Calculated properties

Task: estimate the r2SCAN meta-GGA result for an In atom (neighbours O at 2.06, 2.15, 2.18 and 2.24 Å; nearest metal Ga at 3.04 Å; 3.74 Å from the defect) with the most spin in its sphere at an O vacancy holding one H (charge 0; as H on metal; the missing O was bonded to 3 Ga; nearest metals Ga at 1.8 Å, Ga at 2.1 Å, Ga at 2.3 Å, Ga at 3.2 Å and Ga at 3.3 Å) in amorphous In-Ga-O with In:Ga = 1:5 (remark: a learned potential made the glass; it may ionize in a larger cell; this form is never the stable one in HSE06).
Answer: atomic s spin population ρs in the PAW sphere 0.091 electrons, spin-up minus spin-down p occupancy of the atom's PAW sphere 0.052 electrons and d-projected spin population within the atomic PAW sphere 0.012 electrons

Task: estimate the r2SCAN+rVV10 result for Hf₀.₅Zr₀.₅O₂ (polar orthorhombic, Pca2_1) co-doped with Gd on 6.25% and Ti on 3.12% of cation sites, with charge-compensating vacancies on 1.56% of the O sublattice (zero stress, one Zr₁₅Hf₁₄Gd₂TiO₆₃ SQS supercell, coherent switching, oxygen moving across the cation planes, Pbcm pathway) (remark: not checked against measurements).
Answer: ferroelectric switching barrier 137.4 meV per formula unit, energy offset of the reversed-polarization state from the starting state, without dopant migration 9.9 meV per formula unit and half the switched polarization along c 67.4 μC/cm2

Q: What does RPBE//rev-vdW-DF2 give for the reaction Mo(CH2CHCH2)(Cp)* → Mo(Cp)* + CH2CHCH2* on Mo(321)?
A: The forward activation barrier from the adsorbed reactant is 0.95 eV.

Task: estimate the B2GP-PLYP-D3(BJ)//ωB97X-D3(BJ) result for the gas-phase dissociative electron attachment e⁻ + PhEt → Ph⁻ + C2H5 (parent molecule: ethylbenzene) (remark: not checked against measurements).
Answer: thermochemical threshold Eth(0 K) 3.24 eV

Task: estimate the ωB97M-V//ωB97X-D3(BJ) result for the gas-phase dissociation Hf(MeCp)(NMe2)2⁺ → Hf(MeCp)(NMe2)⁺ (rearranged) + NMe2 (remark: not checked against measurements).
Answer: 0 K dissociation energy 4.18 eV

Task: estimate the optB88-vdW//r2SCAN+rVV10 result for the reaction [C4H8S]H* + RuO4 → [C4H8S]ORuO2(OH)* at a full inhibitor layer of butanethiol (bound by BuSH → C4H9S* + ½ H2; 5.7 per nm²) on bare ruthenium(0001) (supercell area of 1.57 nm²) (remark: not checked against measurements; the adsorbed precursor is ionized, so this holds only at about one per cell).
Answer: activation barrier from the adsorbed state 1.30 eV

Task: estimate the ωB97X-D3(BJ) result for the product complex of the gas-phase ligand exchange Cu(acac)2 + BH3 → CuH(acac) + BH2OC(CH3)(CHC(CH3)(O)) (doublet; acac: acetylacetonate).
Answer: r_B–O (bond formed during the reaction) 1.51 Å and B-O Mayer bond order (bond formed by the reaction) 1.70

Q: What does ωB97M-V//ωB97X-D3(BJ) give for gaseous InH2(NMe2) (name: (dimethylamido)dihydridoindium)?
A: The N 2p contribution to the hole orbital after ionisation without geometry relaxation is 71 %, the H 1s contribution to the hole orbital after ionisation without geometry relaxation is 18 %, the In 5p contribution to the hole orbital after ionisation without geometry relaxation is 6 % and the rms radius of the hole orbital for vertical ionization is 1.5 Å.

Task: estimate the r2SCAN+rVV10 result for Bi single atom + V_Se(top) in free-standing InSe monolayer (as adsorbed, bottom-side approach).
Answer: Bader charge on the Bi atom 0.34 e, μ_Bi (Hirshfeld) 0.79 μB, total magnetisation 1 μB, minimum Bi–Se distance 2.66 Å and minimum Bi–In distance 2.86 Å

Task: estimate the r2SCAN-D4/SMD//B3LYP-D4 with no outer waters and a literature proton hydration energy result for the formation of neutral [Ge(OH)₂(H₂O)] plus H₂O and H⁺ from the [Ge(OH)(H₂O)₃]⁺ cation in water (remark: the same calculation in ωB97M-V/SMD missed its lab check; the method's mean absolute error on like measurements is 4.0 log units).
Answer: acidity constant pK_a at 25 °C -4.0

Task: estimate the DFT-LDA result for a rutile (100) TiO₂/SnO₂ SL (2 and 1 cation planes in turn, stress-free, space group Pnn2, the ideal rutile cell's axes) (remark: not checked against measurements; the rutile cell can't hold a distortion that may lower it; functionals disagree on how polar it is; undoped rutile TiO2 comes out much too soft).
Answer: mean polar displacement Δ_Ti along a 0.000 Å, mean Ti polar displacement ⟨ub⟩ 0.000 Å and mean polar off-centring of titanium along the c axis 0.050 Å

Task: estimate the r2SCAN meta-GGA result for an O atom (bonded to 3 In and 1 Ga; 3.43 Å from the defect) at interstitial H (charge +1; as a hydroxyl; nearest metals In at 2.6 Å, In at 2.6 Å, In at 2.9 Å, In at 3.2 Å and Ga at 3.4 Å) in amorphous In-Ga-O with In:Ga = 2:1 (remark: such values missed their lab check; a learned potential made the glass).
Answer: ¹⁷O C_Q -2.38 MHz and quadrupolar asymmetry parameter ηQ 0.05

Task: estimate the r2SCAN on r2SCAN+rVV10 geometries result for a C atom (bonded to 3 H and Ti; one of 2 alike) of gaseous bis(cyclopentadienyl)dimethyltitanium (TiCp2Me2) (molecule in vacuo).
Answer: ground-state QTAIM charge of C -0.39 e and final-state partial charge on C from Bader analysis, including the charge of the core hole -1.19 e

Q: What does RPBE//rev-vdW-DF2 give for HCHO adsorbed on the Si-terminated TaSi₂(101̄2) surface (remark: the same calculation in rev-vdW-DF2 missed its lab check on binding energies; the surface itself rearranges)?
A: The harmonic ΔG_ads at 200 °C, 10 Pa is 0.22 eV, the harmonic ΔG_ads at 300 °C, 10 Pa is 0.49 eV and the harmonic ΔG_ads at 400 °C, 10 Pa is 0.75 eV.

Q: What does r2SCAN meta-GGA give for YAuSn (space group P6₃mc, #186) (r2SCAN-optimized geometry)?
A: The (ρ₀λ)_a, constant mean free path is 97.0 ×10⁻¹⁶ Ω m², the product of bulk resistivity and electron mean free path for current along c, with constant mean free path is 186 ×10⁻¹⁶ Ω m² and the ratio λ/⟨σ⟩ of mean free path to direction-averaged conductivity (constant λ) is 115 ×10⁻¹⁶ Ω m².

Q: What does HSE06 hybrid DFT give for a pair made of interstitial hydrogen and a titanium atom occupying a silicon lattice site in beta-trisilicon tetranitride (charge 0, spin 1/2, about Cs symmetry, nucleus: N with 2 Si at 1.67 Å and 1 Ti at 1.91 Å, 1.91 Å from the atom with the most spin)?
A: The site-projected net spin of p character (PAW sphere) is -0.003 electrons.

Q: What does HSE06 + a hydrogenic model with r2SCAN's band mass give for interstitial sodium in gallium monophosphide (remark: a lower state may be missing; this method missed its lab check)?
A: The transition level ε(0/+1) measured from the VBM is 2.23 eV and the donor ionization energy (0/+1) is 0.03 eV.

Q: What does r2SCAN meta-GGA give for Te-doped Pbcn HfO₂ (12.5 cat.% Te) (zero stress, one Hf₂₈Te₄O₆₄ special quasirandom structure (SQS)) (remark: not checked against measurements)?
A: The energy relative to the polar o-phase (Pca2_1) is 34.4 meV per formula unit.

Q: What does r2SCAN+rVV10 on rescaled PBEsol geometries give for the open step along [11-2] on the (111) surface of elemental rhodium (space group Fm3̄m, #225) (no reconstruction, monolayer-high, from the (354) vicinal surface with 10.7 Å wide terraces) (remark: this method missed its lab check; run without spin, though a magnetic state lies lower)?
A: The step energy per repeat unit along the edge is 1057 meV and the step energy per unit length is 227.4 meV/Å.

Task: estimate the r2SCAN+rVV10 result for a short-circuited SrRuO₃/BaTiO₃/SrRuO₃ (001) capacitor with a tetragonal P4mm film and SrO-terminated electrodes (17 cation planes thick, ending in TiO2, cubic perovskite SrRuO3 strained to fit the film, abrupt single-domain model, planes counted from the interface that the polarization points away from) (remark: not checked against measurements).
Answer: mean QTAIM charge of the cations in cation plane 13 2.30 e, mean QTAIM charge of the cations in cation plane 14 1.56 e, mean QTAIM charge of the cations in cation plane 15 2.30 e, mean QTAIM charge of the cations in cation plane 16 1.56 e and mean QTAIM charge of the cations in cation plane 17 2.29 e

Task: estimate the ωB97M-V//ωB97X-D3(BJ) result for Br atom elimination from POBr upon gas-phase electron capture to leave the PO⁻ anion (remark: not checked against measurements).
Answer: thermochemical threshold Eth(0 K) 2.01 eV

Q: What does transition-state theory on optB88-vdW//r2SCAN+rVV10 give for the reaction O-[C3H9Si]* + HfI4 → O-HfI3* + [C3H9Si]I at a full inhibitor layer of (dimethylamino)trimethylsilane (bound by SiMe3(NMe2) + H* → SiC3H9* + C2H7N; 2.8 per nm²) on amorphous SiO2 with 4.1 OH per nm² (1.45 nm² cell, gas at 10 Pa) (remark: not checked against measurements; one patch of a glass that a learned potential made; the slab has a lower form; with estimated vibrations)?
A: The log10 of the first-order rate constant for reaction of the adsorbed species, in s⁻¹, at 250 °C is -5.8.

Q: What does r2SCAN meta-GGA give for Al on As's site in zinc-blende AlAs (space group F-43m) (charge -2) (remark: such values missed their lab check, which had only other elements)?
A: The Al 2p binding energy shift relative to defect-free bulk in the initial-state approximation (single atom 0.0 Å from the defect centre) is -3.93 eV and the initial-state contribution to the Al 2p XPS binding-energy shift from the pristine crystal, averaged over 4 atoms 2.4 Å from the defect centre is -1.65 eV.

Task: estimate the LAK on r2SCAN geometries result for a Ga atom (neighbours O at 1.82, 1.86, 1.92 and 1.93 Å; nearest metal Ga at 2.93 Å; 1.76 Å from the defect) at an O vacancy (charge +1; the missing O was bonded to 3 Ga; nearest metals Ga at 1.8 Å, Ga at 2.0 Å, Ga at 2.5 Å, In at 3.4 Å and Ga at 3.9 Å) in amorphous In-Ga-O with In:Ga = 1:1 (remark: a learned potential made the glass; it may ionize in a larger cell; this form is never the stable one in HSE06).
Answer: atomic s spin population ρs in the PAW sphere 0.003 electrons, spin-up minus spin-down p occupancy of the atom's PAW sphere 0.002 electrons and d-projected spin population within the atomic PAW sphere 0.004 electrons